compound & space group & system & theory & result \\
\hline
Ca$_{3}$Al$_{3}$N$_{5}$ & #2 & at 600 K & DFT-r2SCAN & lattice thermal conductivity 3.1 W/mK; κ$_{L}$ (isotopically pure) 3.1 W/mK; κ$_{ph}$ with boundary scattering for 100 nm grains 2.6 W/mK; thermal diffusivity of the lattice 1.1 mm²/s; C$_{V}$/V 2.85 MJ/(m³ K); anharmonic phonon linewidth as a percentage of phonon frequency (weighted by heat capacity) 3.6 \\
Mg$_{6}$MnVO$_{8}$ & #123 & at 300 K & r2SCAN+U & a-axis phonon thermal conductivity κ$_{ph}$ 28 W/mK; lattice thermal conductivity κ$_{l}$ in the b direction 28 W/mK; κ$_{ph}$ ∥ c 24 W/mK \\